Simulation summary

r²SCAN predicts that GaIr2Zr2 (Immm, orthorhombic) has a spectral extent of optical hyperbolicity of 0.00 eV and an average imaginary part of the interband relative permittivity (800–2500 nm) of 36.